DFT results

Task: estimate the DFT (PBEsol) result for ordered Zn₀.₅Cd₀.₅S₀.₅Se₀.₅ (space group Cm) (+0.5% biaxial strain in the (001) plane).
Answer: volume 24 Å³/atom

Q: What does r2SCAN+rVV10 give for NbAu₂ intermetallic (space group P6/mmm)?
A: The density of states within about 0.2 eV of the Fermi level is 0.291 states/eV per atom and the mean Fermi velocity is 6.550 10⁵ m/s.

Task: estimate the r2SCAN meta-GGA result for PdBaS₂O₆ (space group C2/c).
Answer: calculated band gap 1.5 eV

Task: estimate the DFT (PBEsol) result for the sodium gold cadmium sulfide NaAuCdS₂ (space group P3m1).
Answer: formation energy -0.5 eV/atom

Task: estimate the DFT (PBEsol) result for CdCaPH (space group P6₃mc).
Answer: static dielectric constant 15

Task: estimate the OFR2 result for Ga₂CaP₂O₇ (space group R32).
Answer: formation energy -2.0 eV/atom

Task: estimate the SOGGA11 result for Rb2InBr5 (space group P4/mmm).
Answer: formation energy -1.3 eV/atom

Task: estimate the DFT-LDA result for HfHgAg₂STe₃ (space group Cm) (remark: doubtful: it includes the strain energy of another functional's geometry).
Answer: formation energy -0.3 eV/atom

Q: What does TPSS give for MoRuSi₄C₆ (space group P3m1)?
A: The calculated band gap is 0.0 eV.

Q: What does mTASK give for B₃As₂N (space group Cmc2₁)?
A: The hole mass (harmonic mean over directions) is 0.395 m_e.

Q: What does PET-OMAD-S (machine-learned potential) give for BeZn4S5 (space group R3m)?
A: The shear modulus (Hill average) is 36.42 GPa, the Young's modulus (Hill average) is 94.65 GPa, the elastic constant C11 is 132.9 GPa, the elastic constant C12 is 53.97 GPa, the elastic constant C13 is 45.49 GPa and the elastic constant C33 is 153.0 GPa.

Q: What does r2SCAN meta-GGA give for the potassium dysprosium telluride KDyTe₂ (space group R3̄m)?
A: The lowest optical phonon at the zone centre (negative if imaginary) is 87.75 cm⁻¹.